Simulation summary

bare W(110), reaction Hf(NMe2)4 → C8H23HfN4* + H* (by C-H scission; Hf(NMe2)4 = tetrakis(dimethylamido)hafnium) at a full inhibitor layer of benzenethiol (bound by PhSH → C6H5* + S* + ½ H2; 2.0 per nm²), 1.48 nm² cell | r2SCAN+rVV10 (remark: not checked against measurements; an unconfirmed saddle) | apparent activation energy relative to the separated reactants -0.49 eV | E_a from the adsorbed state 0.52 eV | ΔE_TS = E_TS(with inhibitor) − E_TS(without inhibitor), best site on each surface 3.13 eV
SnF4(001) slab, reaction Sn* + 4 F* + 3 SiCl4(g) → Sn vacancy + SnFCl3(g) + 3 SiFCl3(g) at a top Sn atom (originally bonded to 6 F), surface area of 1.65 nm² per cell | RPBE//r2SCAN+rVV10 (remark: r2SCAN+rVV10 missed its lab check on which materials etch) | energy change of the overall reaction per etched atom -0.98 eV
gaseous Te(OH)(OEt), name: ethoxo(hydroxo)tellurium | ωB97M-V without VV10//ωB97X-D3(BJ) (remark: not checked against measurements) | mean electronic polarisability at zero frequency 11.0 Å^3
N2O on the (0001) surface of cobalt | rev-vdW-DF2 (remark: this method missed its lab check on binding energies; some starts fell apart, so it may be short-lived) | ΔG_ads (harmonic approximation, 200 °C, 10 Pa) 0.34 eV | ΔG_ads (harmonic approximation, 300 °C, 10 Pa) 0.59 eV | ΔG_ads (harmonic approximation, 400 °C, 10 Pa) 0.83 eV
the second transition state in the aqueous cleavage of the Zr-O bond of Zr(OH)3-OZr(OH)3 (a cluster model of ZrO2) by F⁻, 3 further explicit waters, etchant at 1 mol/L, a path on which the metal first binds the new group; at this point: Zr-O breaks | ωB97M-V/SMD//B3LYP-D4 | Wiberg bond index (WBI) for the Zr-O bond to the departing group 0.05 | q_IAO(central Zr) 1.76 e | IAO charge q(O) of the leaving atom -0.87 e
wurtzite GaN (P63mc), Cd on Ga's site, net spin 1 μB at charge 0 and 0 μB at charge -1 | HISS (remark: such values missed their lab check) | emission linewidth at 0 K for electron capture by the 0 charge state 0.43 eV
interstitial Si in amorphous Ti37Al27C36, geometry-optimized from the largest cavities, site average | r2SCAN meta-GGA (remark: a learned potential made the glass) | magnetic moment on Si at its relaxed site 0.0 μB | shortest Si–X distance (X = any atom), relaxed geometry 2.13 Å
gas-phase dissociative ionization e⁻ + SiF3(Me-amd) → SiF3 + Me-amd⁺ (rearranged) + 2 e⁻, Me-amd: N,N'-dimethylacetamidinato | B2GP-PLYP-D3(BJ)//ωB97X-D3(BJ) (remark: not checked against measurements) | thermochemical threshold E_th(0 K) 12.87 eV
single Mo adatom on Mo(110) with a 3:1 Mo:Ga mixed surface layer | r2SCAN+rVV10 (remark: this method missed its lab check on metal adatoms; the added element's arrangement is assumed) | E_ads (vs. isolated atom, negative = bound) -4.425 eV
dissociative ionization of gaseous CuCl(NH2) to CuCl⁺ + NH2 + 2e⁻ by electron impact | PBE0-D3(BJ)//ωB97X-D3(BJ) (remark: not checked against measurements; the double hybrid and the other functionals disagree) | thermochemical threshold E_th(0 K) 12.37 eV
gas-phase dissociative electron attachment e⁻ + CuCp(CNMe) → CuCp⁻ + CNMe, CNMe: methyl isocyanide | ωB97M-V//ωB97X-D3(BJ) (remark: not checked against measurements; a structure keeps a stray imaginary mode) | thermochemical threshold E_th(0 K) 1.29 eV
aqueous cleavage of the Si-O bond of Si(OH)-O at a bridgehead of the cage Si(OSiH2O)3SiH (a cluster model of SiO2) by HF2⁻, 1 M etchant, 3 more waters treated explicitly, associative channel | r2SCAN-D4/SMD//B3LYP-D4 (remark: this method missed its lab check) | activation free energy at 25 °C (largest rise from the reactants or any earlier minimum) 39.3 kJ mol⁻¹ | log10 of the Eyring rate constant per bond (s⁻¹) at 25 °C and 1 M etchant 5.9
CH adlayer on the Cu(111) surface, in-plane cell area 0.9 nm² | rev-vdW-DF2 | work function at a coverage of 1.1 per nm² 4.96 eV | mean Bader charge per adsorbate at 1.1 per nm² -0.53 e | work function at a coverage of 4.4 per nm² 4.76 eV | mean Bader charge per adsorbate at 4.4 per nm² -0.53 e
amorphous phase of In-Ga-Zn-O with 1:4:1 cation stoichiometry, Ga atom (bonded to 4 O; 3.26 Å from the defect) at interstitial H (charge -1; as a hydroxyl; nearest metals Ga at 2.4 Å, Ga at 2.5 Å, Ga at 2.9 Å, In at 3.1 Å and Ga at 3.3 Å) | r2SCAN meta-GGA (remark: such values missed their lab check; a learned potential made the glass; metals trap two of the electrons, and in HSE06 such forms are almost never as stable as charge +1) | C_Q (e²qQ/h) of ⁷¹Ga -11.3 MHz | quadrupolar asymmetry 0.79
gaseous ReOCl2⁻, singlet, anion of: dichlorooxorhenium | ωB97X-D3(BJ) | Re Hirshfeld charge 0.01 e | O Hirshfeld charge -0.34 e | charge on each chlorine atom by Hirshfeld partitioning -0.33 e
amorphous ternary oxide containing indium and zinc in a mole ratio of 1 to 3, Zn atom (bonded to 5 O at 1.96 to 2.29 Å), pristine, quenched model 2 | r2SCAN meta-GGA (remark: such values missed their lab check; a learned potential made the glass) | ⁶⁷Zn quadrupole coupling constant (C_Q) -16.8 MHz | quadrupolar asymmetry 0.34